Calculated properties

[r2SCAN+U] Ca6Fe5Ge5O24 (I41/a): G = 73 GPa, modulus of elasticity = 185 GPa